Simulation summary

Compound, Symmetry, Method, Formation energy [eV per atom]
SrCu₂Sn₂Bi₄, No. 123, DFT (r2SCAN), -0.05